Computed values

The complex formed by a substitutional Pt impurity and interstitial H in diamond cubic Si (space group Fd-3m) (charge +1, Cs symmetry, local vibrational mode: the highest of 2, mainly a stretch of Pt-H) was studied in PBEsol at r2SCAN's lattice (remark: the structure may be metastable in r2SCAN; may depend on the cell's size and k-points), where its harmonic wavenumber equals 1739 cm-1.
Within harmonic transition-state theory on rev-vdW-DF2, H atom transfer from adsorbed CH2CHCH to the Al-terminated RuAl(100) surface, leaving CHCHCH* (remark: this method missed its lab check on barriers) is found to have a log10 of the forward rate constant in s⁻¹ (200 °C) of 0.2, a log10 of the forward rate constant in s⁻¹ (300 °C) of 2.5, a log10 of the forward rate constant in s⁻¹ (400 °C) of 4.1 and a log10 of the backward rate constant in s⁻¹ (300 °C, per site at unit coverages) of 2.3.
the gas-phase dissociative ionization e⁻ + AlMe2(OtBu) → AlMe(OtBu)⁺ + CH3 + 2 e⁻ was studied in ωB97M-V//ωB97X-D3(BJ) (remark: not checked against measurements), where its thermochemical threshold energy at 0 K equals 9.70 eV.
the reaction CHOH* → CH* + OH* on Al/Ir-terminated IrAl(110) was studied in rev-vdW-DF2 (remark: not checked against measurements), where its reaction energy (each species adsorbed separately) equals -0.18 eV.
a free-standing (101) film of 5 cation layers cut from tetragonal (P42/nmc) Hf0.5Zr0.5O2 (indexed on a 3.6 × 3.6 × 5.2 Å cell, Hf and Zr in alternate planes, with 6 H2O taken up on each face per 45 Å² cell) was studied in r2SCAN+rVV10 (remark: not checked against measurements; some molecules are loosely bound and turn easily; sensitive to the arrangement of H), where its mean bond length of OH bound to 3 cations (at the face with the higher vacuum level) equals 2.35 Å, its mean Bader charge of OH bound to 3 cations (at the face with the higher vacuum level) equals -0.72 e, its mean Bader charge of H2O bound to no cations (at the face with the higher vacuum level) equals 0.00 e, its mean bond length of H2O bound to 1 cation (at the face with the higher vacuum level) equals 2.49 Å and its mean Bader charge of H2O bound to 1 cation (at the face with the higher vacuum level) equals -0.02 e.
perovskite-phase CaTiO3 with Ca and O vacancies (1 and 1, respectively, per 8 formula units) (most stable configuration found, fully relaxed cell) was studied in r2SCAN+rVV10 (remark: not checked against measurements), where its energy relative to 0.875 perovskite CaTiO3 + 0.125 rutile TiO2 equals 317.6 meV per formula unit.
gaseous Ge(O)H (name: hydridooxogermanium) was studied in binary-encounter-Bethe (BEB) theory on Hartree-Fock orbitals with an ωB97M-V threshold (remark: not checked against measurements; its ionization threshold is unsure), where its total electron-impact ionization cross section at 70 eV equals 4.92 Å², its total electron-impact ionization cross section at 100 eV equals 4.74 Å², its total electron-impact ionization cross section at 200 eV equals 3.72 Å², its total electron-impact ionization cross section at 500 eV equals 2.18 Å² and its total electron-impact ionization cross section at 1000 eV equals 1.32 Å².
Within PW6B95-D3(BJ)//ωB97X-D3(BJ), the reactant-side complex (gas-phase protolysis, RhCl(CO)2 + HI → RhI(CO)2 + HCl) (2S+1 = 1) (remark: not checked against measurements) is found to have an enthalpy at 298 K relative to the separated reactants of -74.6 kJ/mol.
Within HSE06, Bi incorporated on the Si sublattice in α-quartz SiO2 (atoms exchanged with reservoirs of the pure elements) (remark: not checked against measurements) is found to have a formation energy with Fermi level in mid gap of 7.90 eV, a most stable charge with Fermi level in mid gap of -1 e, a formation energy with Fermi level at valence band top (charge +1) of 6.37 eV, a formation energy with Fermi level at valence band top (charge 0) of 8.61 eV, a formation energy with Fermi level at valence band top (charge -1) of 11.81 eV and a formation energy with Fermi level at valence band top (charge -3) of 26.99 eV.
Ta(CH3OH)(CH3O)(NH2) on N-terminated ε-TaN(10-11) was studied in rev-vdW-DF2, where its net Bader charge on the adsorbate equals 0.77 e, its work function change on adsorption (one adsorbate per 1.12 nm²) equals -1.08 eV and its highest harmonic wavenumber of the adsorbate equals 3428 cm-1.
A surface Ir atom (bonded to 9 Ir, and to Ta of the adsorbate; 1.2 Å below the adsorbate-free surface's top heavy atom) beside reacted TaCl5 (split into Cl4Ta (on Ir and O) and Cl (on Ir)) on O-covered Ir(111) (0.25 ML, fcc sites, 2×2) (adsorbed at a surface density of 0.98 × 10¹⁴ per cm²) was studied in r2SCAN ΔSCF on r2SCAN+rVV10 geometries (remark: its lab check passed, but had no case like this; other products may be lower), where its core-level Ir 4f7/2 binding energy (from the Fermi level, calibrated to one measured line) equals 60.49 eV, its core-level Ir 4f7/2 binding-energy shift (relative to the substrate's own line) equals -0.32 eV, its initial-state part of the Ir 4f7/2 shift (relative to the substrate's own line) equals -0.44 eV and its final-state (screening) part of the Ir 4f7/2 shift (relative to the substrate's own line) equals 0.12 eV.
Within rev-vdW-DF2, the reaction Al(CH3)2* + ScBr3* → Al(CH3)2Br* + ScBr2* on Al/Sc-terminated Al3Sc(111) (remark: this method puts whole depositions too far uphill) is found to have a reaction energy (each species adsorbed separately) of 0.91 eV.
interstitial F in amorphous InGaZnO4 of low density (4.75 g/cm³) (at a site where it rests at charge -1 as a fluoride ion, with F bonded to Zn at 1.94 Å, Zn at 2.05 Å, Fermi level at the conduction band minimum, against ½F2) was studied in DD-PBE0 (remark: a learned potential made the glass; not checked against measurements; one site in one model), where its formation energy (charge -1) equals -3.81 eV.
Within RPBE//r2SCAN+rVV10, the reaction H(surface) + HF(g) → F(surface) + H2(g) on Si0.5Ge0.5(100)-(2×1), one H per dimer atom, with 6.5 H per nm² then replaced by F (1.23 nm² surface cell) (remark: r2SCAN+rVV10 missed its lab check on metals; a rebuilt layer, which a real surface needn't reach; one random arrangement of the alloy) is found to have a mean reaction energy (from zero up to this coverage) of -0.68 eV and a mean reaction energy (from 4.9 per nm² up to this coverage) of -0.39 eV.
Al incorporated on the Si sublattice in β-Si3N4 (space group P63/m) was studied in G₀W₀@r2SCAN + r2SCAN relaxation energies (remark: the host's gap may be too narrow; not converged with the cell's size; not checked against measurements), where its transition level above valence band (0/-1) equals 0.67 eV.
A Ga atom (bonded to 4 O at 1.82 to 1.90 Å) in a-In–Ga–Zn–O with cation ratio In:Ga:Zn = 3:1:2 (defect-free, melt-quenched sample 2) was studied in r2SCAN with semicore states (remark: such values missed their lab check; a learned potential made the glass), where its quadrupole coupling C_Q of ⁷¹Ga equals 11.3 MHz.
An ordered monolayer of the thiol C6HF5S (R-SH → RS* + H*, R = pentafluorophenyl, H* on a surface anion) on adsorbate-free monoclinic HfO2(-111) surface was studied in BEEF-vdW on rev-vdW-DF2 geometries (remark: this kind of calculation missed its lab check), where its packing density with the lowest energy per molecule (out of 2.29 and 3.44) equals 2.29 molecules/nm².
MoOBr4/MoSi2(110) (tetragonal phase, Mo/Si-terminated) was studied in detailed balance with unit sticking on optB88-vdW//rev-vdW-DF2 (remark: the same calculation in rev-vdW-DF2 missed its lab check on binding energies), where its log10 of the desorption rate constant in s⁻¹ (200 °C) equals -40.1, its log10 of the desorption rate constant in s⁻¹ (300 °C) equals -30.0 and its log10 of the desorption rate constant in s⁻¹ (400 °C) equals -23.0.
monoclinic P21/c ZrO2 co-doped with Ga (6.25%) and Nb (6.25%) on the cation sublattice (zero stress, one Zr28Ga2Nb2O64 special quasirandom structure (SQS)) was studied in GGA-PBEsol (remark: not checked against measurements), where its mean optical permittivity equals 5.38.
A surface Mo atom (bonded to 10 Mo, and to N of the adsorbate; level with the adsorbate-free surface's top heavy atom; one of 2 alike) beside reacted NF3 (split into N (on Mo) and 3 × F (on Mo)) on bare Mo(110) slab (adsorbed at a surface density of 0.89 × 10¹⁴ per cm²) was studied in r2SCAN+rVV10 (remark: other products may be lower), where its shortest bond length Mo-Mo equals 2.66 Å, its longest bond length Mo-Mo equals 3.17 Å and its bond length Mo-N (to the adsorbate) equals 1.94 Å.
Within ωB97X-D3(BJ), gaseous BMeI (name: iodo(methyl)boron) is found to have a zero-point energy of 1.052 eV, a lowest harmonic wavenumber of 65 cm-1 and a highest harmonic wavenumber of 3145 cm-1.
the product complex of the gas-phase protolysis GaF3 + HI → GaF2I + HF (singlet) was studied in r2SCAN-D4//ωB97X-D3(BJ) (remark: not checked against measurements), where its enthalpy at 298 K relative to the separated reactants equals -100.3 kJ/mol.
Within B3LYP-D4/C-PCM, the second transition state in the aqueous cleavage of the Si-N bond of SiF3-N(SiH3)2 (a cluster model of silicon nitride) by water (helped by NH4⁺) (3 further explicit waters, etchant at 1 mol/L, associative path; at this point: H transfer) is found to have a Si-N distance (bond to the leaving group) of 1.735 Å and a magnitude of the imaginary frequency of 473 cm-1.
Within HSE06, interstitial Au in GeSi3 (space group P-4m2) (an ordered alloy) (remark: a lower state may be missing; this method missed its lab check) is found to have a highest stable charge of 1 e.